[PBEsol] trigonal WSiC₂ (P3m1, #156), V_C (q = 0) defect (next to 1 Si and 3 W), 36-atom cell, from the pure elements: defect formation enthalpy ΔHf = 0.2 eV
[PBE] RbTiPBr2 (P-6m2), (11-20) surface, 8.4 Å film: ionisation energy = 4.2 eV
[LDA] rhombohedral GeSb₂S₂Te₂ (R3m, #160), two-dimensional structure, 1 layer: cleavage energy Ecl = 0.4 J/m²
[PBE+D3(BJ)] monoclinic hafnium vanadium sulfide (HfVS₄) (P2/m, #10), two-dimensional structure, 2 layers: work function Φ = 5.9 eV